Simulation summary

At the MS1 level, rhombohedral Cd2AlBiO6 (R3) (remark: doubtful: it includes the strain energy of another functional's geometry) shows an enthalpy of formation of -1.45 eV/atom. At the MACE-MPA-0 (machine-learned potential) level, orthorhombic Sr3ZnCuO5 (Imm2) shows a volume of 14.6 A^3/atom. At the PBEsol on HSE06 bands + SOC level, tetragonal KMgP (P4/nmm) shows a directionally averaged electron mobility at 300 K of 221.6 cm²/Vs, a μn (⊥ c, T = 300 K) of 240.6 cm²/Vs, a 300 K electron mobility along the crystallographic c-axis of 183.8 cm²/Vs, a hole mobility at 300 K averaged over x, y and z of 11.85 cm²/Vs, an in-plane (ab) hole mobility at 300 K of 17.09 cm²/Vs and a c-axis hole mobility at 300 K of 1.388 cm²/Vs. According to PBEsol, Ni3IrCo4 (C222) (remark: doubtful: it relaxed to a cell whose proportions differ from the given one's by over 8%) has a net magnetic moment μ of 1.09 Bohr magnetons per atom. At the SOGGA level, rhombohedral LiSnAs (R-3m) (-2% (10-10) biaxial strain) shows a strain-induced change in total energy of 4.868 meV atom⁻¹ and an average of the two in-plane principal stresses (tension taken as positive) of -1.814 GPa. At the rVV10 level, montroydite (HgO) (Pnma) (+2.25% shear strain between [100] and [001]) (remark: doubtful: two programs disagree under rVV10) shows a computed minimum direct energy gap of 1.398 eV. According to PET-OMat-S (machine-learned potential), tetragonal Y2FeZnC (P4/mmm) (+3.6% [110] uniaxial strain, lateral dimensions fixed) has a strain-induced change in total energy of 10.23 meV atom⁻¹ and an axial stress under uniaxial loading (tensile positive) of 4.882 GPa. At the LDA level, L12 TiPd3 shows an electronic DOS in a window of about ±0.2 eV centered on the Fermi energy of 0.539 states/eV per atom and a ⟨vF⟩ of 2.154 10⁵ m/s. According to LDA, SrAl2C2 (P-3m1) (+1.6% biaxial strain in the (0001) plane) has a strain-induced change in total energy of 6.534 meV atom⁻¹ and an average of the two in-plane principal stresses (tension taken as positive) of 4.716 GPa. According to PBEsol on HSE06 bands + SOC, rhombohedral GaBP2 (R3m) has a directionally averaged electron mobility at 300 K of 541.4 cm²/Vs, a μn (⊥ c, T = 300 K) of 508.7 cm²/Vs, a 300 K electron mobility along the crystallographic c-axis of 606.8 cm²/Vs, an electron mobility along the stress direction at 300 K of 508.7 cm²/Vs, an electron mobility μe at 300 K averaged over directions normal to the stress axis of 557.8 cm²/Vs and a hole mobility at 300 K averaged over x, y and z of 646.3 cm²/Vs. At the r2SCAN level, MgIr2Sn2 (P-3m1) shows an enthalpy of formation of -0.35 eV/atom. According to rVV10, monoclinic ZrTiO4Br4 (C2) (remark: without LO-TO splitting) has a highest-frequency Γ mode without LO–TO splitting of 867 1/cm.